r2SCAN run on orthorhombic CaTeO3 [#62] finished: total magnetic moment per atom = 0.00 Bohr magnetons per atom
r2SCAN+rVV10 run on monoclinic Po3Se4 [#13] finished: total magnetic moment per atom = 0.00 Bohr magnetons per atom
HSE06 run on tetragonal ZnHgSi2P4 [#82] finished: total magnetic moment per atom = 0.00 Bohr magnetons per atom
r2SCAN run on Cs3AgAl4O8 [Cmcm] finished: total magnetic moment per atom = 0.00 Bohr magnetons per atom
r2SCAN run on monoclinic GaAgSi2As4 [#7] finished: total magnetic moment per atom = 0.00 Bohr magnetons per atom
r2SCAN run on cubic MoTa3C4 [#221] finished: total magnetic moment per atom = 0.00 Bohr magnetons per atom
HSEsol run on monoclinic AuPt2Zr2YSb4 [#9] finished: total magnetic moment per atom = 0.00 Bohr magnetons per atom
r2SCAN run on hexagonal ordered Sr0.5Ca1.5Cd [#191] (remark: the magnetic order is undecided) finished: total magnetic moment per atom = 0.08 Bohr magnetons per atom